Computed values

ordered PbS<sub>0.25</sub>Se<sub>0.5</sub>Te<sub>0.25</sub> (space group C2/m), -1% uniaxial strain along [010] | GFN1-xTB (tight binding) | volume 26.0 A^3/atom
cubic perovskite LiSrH<sub>3</sub> | PET-MAD-S 1.6 (machine-learned potential) | volume 11.0 A^3/atom